First-principles data

Calculations on an Au_Pt center (site 1 of 2) in CrPt4 (space group C2/m, #12) (1 out of 24) with GGA-PBEsol yield a unit cell dimension a of 8.675 Å, a lattice constant b of 3.869 Å, a lattice parameter c of 6.131 Å, an average distance from the dopant site to its 12 nearest neighbors of 2.768 Å and a relative change in volume per atom of 0.528 %.
With r2SCAN meta-GGA, we obtain for Cu2SiSe3 (space group Imm2) a unit cell dimension a of 3.888 Å, a lattice constant b of 11.55 Å, a lattice parameter c of 5.535 Å, a density of 5.239 g/cm³, an average nearest-neighbor distance ⟨dNN⟩ of 2.327 Å and a minimum interatomic distance of 2.259 Å. Experimentally, Cu2SiSe3 (β, monoclinic, Cc) has a density of 5.15 g/cm³.